DFT results

HSE06 on r2SCAN geometries run on InP in F-43m, Ge on In's site at the P core of the perfect 60° dislocation, Burgers vector 1/2⟨110⟩, line along ⟨110⟩, glide plane (111), core structure: glide set, with a 5/7 ring and a single period, one defect per 16.7 Å of line (remark: the same calculation in r2SCAN missed its lab check in Si; includes the potential of a charged line, which depends on the cell) finished: Eb to the dislocation (q = +1, Eb > 0 attractive) = 0.75 eV